formula & space group & theory & result & experiment \\
\hline
AsBr3Pr3 & I4132, No. 214 & r2SCAN+rVV10 & average volume per atom 30.5 Å³/atom & - \\
magnesium orthoborate & Pnnm, No. 58 & r2SCAN+rVV10 & ρ 3.13 g/cc; decomposition energy (negative if stable) -13 meV/atom; cohesive energy 6.12 eV/atom & density 3.1 g/cm³ (kotoite) \\
Bi2O6Pb & P42/mnm, No. 136 & r2SCAN & average volume per atom 14.9 Å³/atom & - \\
Mg3(PO4)2 & P-1 & HSE06 & calculated electronic band gap 7.06 eV & - \\